Simulation summary

Compound  Theory  Remark  Result
film of nickel(111) on magnesium aluminate (001) (spinel structure)  r2SCAN+rVV10 with HSE06 band edges  -  electron barrier 3.31 eV
interface of Ge₀.₄₆₈₇₅Si₀.₅₃₁₂₅ with Sn₀.₁₂₅Si₀.₈₇₅, coherently strained to (110)-oriented Si₀.₂₅Ge₀.₇₅  HSE06+SOC  -  electron barrier from the first layer into the second -0.176 eV; hole barrier from the first layer into the second 0.066 eV; computed first layer's gap 0.955 eV; computed second layer's gap 0.845 eV
crystalline Pt₃Ti electrode on a-ZrO₂, with 4.5 O/nm² at the interface  r2SCAN meta-GGA  a learned potential made the glass  work function of the parted electrode 5.528 eV; unrelaxed work of separation 3.822 J/m²
rhombohedral neodymium aluminate (11-20) deposited on ferroelectric orthorhombic hafnium oxide (110)  r2SCAN+rVV10 with HSE06 band edges  4f levels left out  valence offset (film less substrate) 0.95 eV; conduction offset (film less substrate) 0.59 eV
P-4m2 HgCdTe2(100) [zincblende (110)] on I-42d CuInSe2(110)  r2SCAN+rVV10  -  work of separation 0.35 J/m²; shortest distance across 2.74 Å; interface dipole -0.43 eV
rhodium on a gallium antimonide (001) substrate  r2SCAN with HSE06 band edges  this method failed a lab check: a barrier's change between two contacts on one III–V crystal; this method failed a lab check: a barrier's change between two nitrides or other such compounds on Si or Ge  electron barrier 0.43 eV; hole barrier 0.11 eV
Fm-3m KBr(100) on Fm-3m Mg2Si(110)  r2SCAN+rVV10 with HSE06 band edges  -  valence offset (film less substrate) -4.11 eV; conduction offset (film less substrate) 0.87 eV
AlB2-type ytterbium disilicide (10-11) on top of cubic aluminum arsenide (110)  r2SCAN+rVV10  this method failed a lab check: work of separation  work of separation 1.29 J/m²
NiBi₂ on an InAlAs₂(001) substrate  r2SCAN meta-GGA  -  interface energy 0.57 J/m²
Ta(110) on BaF2(110) (fluorite structure)  r2SCAN+rVV10 with HSE06 band edges  -  electron barrier 2.52 eV
P-3m1 CaMg2As2(10-11) on P41212 SiO2(100)  r2SCAN+rVV10  -  shortest distance across 1.96 Å
I222 Ag2BaSnSe4(001) on I-4 ZnGa2S4(100)  r2SCAN+rVV10 with HSE06 band edges  -  valence offset (film less substrate) 3.11 eV; conduction offset (film less substrate) 0.41 eV
monoclinic lanthanum niobate (110) deposited on orthorhombic ruthenium diantimonide (010)  r2SCAN+rVV10 with HSE06 band edges  -  valence offset (film less substrate) -1.17 eV; conduction offset (film less substrate) 3.57 eV
rhombohedral aluminum fluoride (10-14) on top of rhombohedral potassium lutetium sulfide (10-14)  r2SCAN+rVV10  -  work of separation 0.74 J/m²; shortest distance across 2.15 Å; interface dipole 2.55 eV
film of tantalum(110) on TiO2-terminated strontium titanate (001) (cubic perovskite structure)  r2SCAN+rVV10  this method failed a lab check: a work of adhesion's change between two substrates  work of separation 2.73 J/m²; work of adhesion (at most twice the metal's surface energy) 2.73 J/m²; contact angle 93 degrees
YIr on 3C-SiC(110)  r2SCAN meta-GGA  -  interface energy 1.65 J/m²